{"formula": "methylated amorphous SiO2 (a model of SiOCH), with 2.8 Si-CH3 and 1.4 OH per nm²", "case": "NH3 adsorbed on a full inhibitor layer of acetic acid (bound by AcOH + OH* → C2H3O2* + H2O; 0.7 per nm²), 1.45 nm² cell, gas at 10 Pa", "xc": "transition-state theory on ωB97M-V//r2SCAN+rVV10", "remark": "r2SCAN+rVV10 missed its lab check on layers' densities and losses; one patch of a glass that a learned potential made; the slab may have a lower form", "log10 of the equilibrium fractional coverage by the intact molecule, ignoring reactions (250 °C)": -10.4}